Computed values

Crystal	System	Functional	Remark	Result
amorphous Al2O3 with 7.2 OH per 100 Å² of surface	reaction O-H* + SiH3Me → O-SiH2Me* + H2 (SiH3Me = methylsilane), 1.11 nm² cell, gas at 10 Pa	transition-state theory on optB88-vdW//r2SCAN+rVV10	r2SCAN+rVV10 missed its lab check on sticking probabilities; a higher saddle may lie on the way; includes a surface proton's move; one patch of a glass that a learned potential made; other bonds change too; the slab has a lower form	common logarithm of the net per-site reaction rate in s⁻¹ at 150 °C, competition from other reactions ignored -4.0; common logarithm of the net per-site reaction rate in s⁻¹ at 250 °C, competition from other reactions ignored -3.4; common logarithm of the net per-site reaction rate in s⁻¹ at 350 °C, competition from other reactions ignored -3.0; common logarithm of the net per-site reaction rate in s⁻¹ at 450 °C, competition from other reactions ignored -2.7
amorphous Si3N4 with 4.3 NH2 and 4.3 NH per nm²	reaction Mo(CO)6 → Mo(CO)5* + CO at a full inhibitor layer of butanoic acid (bound by nPrCOOH + NH2* → C4H7O2* + NH3; 4.3 per nm²), 1.16 nm² cell, gas at 10 Pa	transition-state theory on optB88-vdW//r2SCAN+rVV10	not checked against measurements; its edge-sharing tetrahedra may be unusually reactive; one patch of a glass that a learned potential made; the slab has a lower form; with estimated vibrations	common logarithm of the net per-site reaction rate in s⁻¹ at 150 °C, competition from other reactions ignored -22.5; common logarithm of the net per-site reaction rate in s⁻¹ at 250 °C, competition from other reactions ignored -18.2; common logarithm of the net per-site reaction rate in s⁻¹ at 350 °C, competition from other reactions ignored -15.3
amorphous SiO2 with 4.1 OH per 100 Å² of surface	reaction O-H* + HfCp(NMe2)3 → O-Hf(C5H5)(NMe2)2* + HNMe2 (HfCp(NMe2)3 = (cyclopentadienyl)tris(dimethylamido)hafnium) at a full inhibitor layer of HCOOH (bound by HCOOH + OH* → CHO2* + H2O; 4.1 per nm²), less one molecule per cell,, 1.45 nm² cell, gas at 10 Pa	transition-state theory on optB88-vdW//r2SCAN+rVV10	not checked against measurements; from a constrained structure, not a true saddle; one patch of a glass that a learned potential made; other bonds change too; the slab has a lower form; with estimated vibrations	common logarithm of the net per-site reaction rate in s⁻¹ at 150 °C, competition from other reactions ignored 4.1; common logarithm of the net per-site reaction rate in s⁻¹ at 250 °C, competition from other reactions ignored 4.1; common logarithm of the net per-site reaction rate in s⁻¹ at 350 °C, competition from other reactions ignored 4.0
bare Mo(110)	reaction Zr(NMe2)4 → Zr(NMe2)3* + NMe2* (Zr(NMe2)4 = tetrakis(dimethylamido)zirconium), 1.12 nm² cell, gas at 10 Pa	transition-state theory on r2SCAN+rVV10	this method missed its lab check on sticking probabilities; a higher saddle may lie on the way; crowded by its periodic images; the product can fall back, so it assumes a further step that takes 1 s	common logarithm of the net per-site reaction rate in s⁻¹ at 150 °C, competition from other reactions ignored 2.7; common logarithm of the net per-site reaction rate in s⁻¹ at 250 °C, competition from other reactions ignored 2.4; common logarithm of the net per-site reaction rate in s⁻¹ at 350 °C, competition from other reactions ignored 2.2; common logarithm of the net per-site reaction rate in s⁻¹ at 450 °C, competition from other reactions ignored 2.0
amorphous Ta2O5 with 4.7 OH per 100 Å² of surface	reaction C5H13O3Si* + H2 → C5H14O3Si + H* at a full inhibitor layer of trimethoxy(propyl)silane (bound by Si(nPr)(OMe)3 + H* → SiC5H13O2* + CH4O; 1.6 per nm²), 1.27 nm² cell, gas at 10 Pa	transition-state theory on r2SCAN+rVV10	this method missed its lab check on layers' densities and losses; one patch of a glass that a learned potential made; the loss may only thin the layer; the slab has a lower form; with estimated vibrations	common logarithm of the net per-site reaction rate in s⁻¹ at 150 °C, competition from other reactions ignored -25.3; common logarithm of the net per-site reaction rate in s⁻¹ at 250 °C, competition from other reactions ignored -18.6; common logarithm of the net per-site reaction rate in s⁻¹ at 350 °C, competition from other reactions ignored -14.1; common logarithm of the net per-site reaction rate in s⁻¹ at 450 °C, competition from other reactions ignored -10.9
clean Ru(0001)	reaction SiH2(NEt2)2 → SiH(NEt2)2* + H* (SiH2(NEt2)2 = bis(diethylamino)silane) at a full inhibitor layer of aniline (bound by aniline → C6H6N* + ½ H2; 1.9 per nm²), less one molecule per cell,, 1.57 nm² cell, gas at 10 Pa	transition-state theory on optB88-vdW//r2SCAN+rVV10	not checked against measurements; from a constrained structure, not a true saddle; with estimated vibrations	common logarithm of the net per-site reaction rate in s⁻¹ at 150 °C, competition from other reactions ignored 4.3; common logarithm of the net per-site reaction rate in s⁻¹ at 250 °C, competition from other reactions ignored 4.2; common logarithm of the net per-site reaction rate in s⁻¹ at 350 °C, competition from other reactions ignored 4.2
bare W(110)	reaction Si2Cl6 → Si2Cl3* + Cl* + Cl* + Cl* (in which further bonds part too), 1.13 nm² cell, gas at 10 Pa	transition-state theory on r2SCAN+rVV10	this method missed its lab check on sticking probabilities; a lower, reacted state exists; other bonds change too	common logarithm of the net per-site reaction rate in s⁻¹ at 150 °C, competition from other reactions ignored 4.2; common logarithm of the net per-site reaction rate in s⁻¹ at 250 °C, competition from other reactions ignored 4.1; common logarithm of the net per-site reaction rate in s⁻¹ at 350 °C, competition from other reactions ignored 4.0; common logarithm of the net per-site reaction rate in s⁻¹ at 450 °C, competition from other reactions ignored 3.7
amorphous TiO2 with 4.1 OH per nm²	reaction C3H9OSi* + H2O → C3H10OSi + OH* at a full inhibitor layer of (dimethylamino)trimethylsilane (bound by SiMe3(NMe2) + H* → SiC3H9* + C2H7N; 3.4 per nm²), 1.46 nm² cell, gas at 10 Pa	transition-state theory on HSE06-D3(BJ)//r2SCAN+rVV10	r2SCAN+rVV10 missed its lab check on layers' densities and losses; one patch of a glass that a learned potential made	common logarithm of the net per-site reaction rate in s⁻¹ at 150 °C, competition from other reactions ignored -4.6; common logarithm of the net per-site reaction rate in s⁻¹ at 250 °C, competition from other reactions ignored -3.5; common logarithm of the net per-site reaction rate in s⁻¹ at 350 °C, competition from other reactions ignored -2.8; common logarithm of the net per-site reaction rate in s⁻¹ at 450 °C, competition from other reactions ignored -2.3
amorphous HfO2 with 6.7 OH per 100 Å² of surface	reaction [C6H6N]* + Hf(OtBu)4 → OtBu* + [C6H6N]Hf(OtBu)3 (Hf(OtBu)4 = tetrakis(tert-butoxo)hafnium) at a full inhibitor layer of aniline (bound by aniline + OH* → C6H6N* + H2O; 4.2 per nm²), less one molecule per cell,, 1.19 nm² cell, gas at 10 Pa	transition-state theory on ωB97M-V//r2SCAN+rVV10	not checked against measurements; an unconfirmed saddle; crowded by its periodic images; one patch of a glass that a learned potential made; with estimated vibrations	common logarithm of the net per-site reaction rate in s⁻¹ at 150 °C, competition from other reactions ignored -8.6; common logarithm of the net per-site reaction rate in s⁻¹ at 250 °C, competition from other reactions ignored -8.1; common logarithm of the net per-site reaction rate in s⁻¹ at 350 °C, competition from other reactions ignored -7.8
pristine TiN(100)	reaction acetone → C3H5O* + H* (by C-H scission, with the H going to the surface's N), 1.16 nm² cell, gas at 10 Pa	transition-state theory on rev-vdW-DF2//r2SCAN+rVV10	this method missed its lab check on sticking probabilities; its electronic state is in doubt; the product can fall back, so it assumes a further step that takes 1 s; with estimated vibrations	common logarithm of the net per-site reaction rate in s⁻¹ at 150 °C, competition from other reactions ignored -6.8; common logarithm of the net per-site reaction rate in s⁻¹ at 250 °C, competition from other reactions ignored -8.1; common logarithm of the net per-site reaction rate in s⁻¹ at 350 °C, competition from other reactions ignored -9.0; common logarithm of the net per-site reaction rate in s⁻¹ at 450 °C, competition from other reactions ignored -9.6
Cu native-oxide surrogate, Cu2O(100) with 5.6 bridging OH per square nanometer	reaction Ru(PhEt)(Et-chd) → Ru(PhEt)* + Et-chd (Ru(PhEt)(Et-chd) = (1-ethyl-1,4-cyclohexadiene)(ethylbenzene)ruthenium), 1.43 nm² cell, gas at 10 Pa	transition-state theory on r2SCAN+rVV10	this method missed its lab check on sticking probabilities; a higher saddle may lie on the way; a lower path may exist; crowded by its periodic images; with estimated vibrations	common logarithm of the net per-site reaction rate in s⁻¹ at 150 °C, competition from other reactions ignored -18.0; common logarithm of the net per-site reaction rate in s⁻¹ at 250 °C, competition from other reactions ignored -15.1; common logarithm of the net per-site reaction rate in s⁻¹ at 350 °C, competition from other reactions ignored -13.1; common logarithm of the net per-site reaction rate in s⁻¹ at 450 °C, competition from other reactions ignored -11.6
hydroxylated monoclinic ZrO2(-111), with 4.5 bridging OH per nm²	reaction O-H* + MoO2Cl2 → O-MoOCl2(OH)*, 1.33 nm² cell, gas at 10 Pa	transition-state theory on HSE06-D3(BJ)//r2SCAN+rVV10	r2SCAN+rVV10 missed its lab check on sticking probabilities; includes a rearrangement of the surface; the product can fall back, so it assumes a further step that takes 1 s; with estimated vibrations	common logarithm of the net per-site reaction rate in s⁻¹ at 150 °C, competition from other reactions ignored -1.9; common logarithm of the net per-site reaction rate in s⁻¹ at 250 °C, competition from other reactions ignored -1.0; common logarithm of the net per-site reaction rate in s⁻¹ at 350 °C, competition from other reactions ignored -1.0; common logarithm of the net per-site reaction rate in s⁻¹ at 450 °C, competition from other reactions ignored -1.0